Simulation summary

Q: What does HSE06 hybrid DFT give for an N dangling bond (two Si back-bonds) carrying added F in the interface region of Si3N4 on polar GaN (Ga-face (0001) GaN/a-Si3N4 interface 1, 5.4 Å into the Si3N4) (remark: one site in one model; the site was built around H, so may be tight; a lower structure may be missing; a nearby site is lower; a lower state of another sort isn't counted; not checked against measurements)?
A: The binding energy (positive if bound) relative to interstitial F 4.7 Å into the amorphous Si3N4 (Fermi level at the VBM of GaN) is -0.85 eV.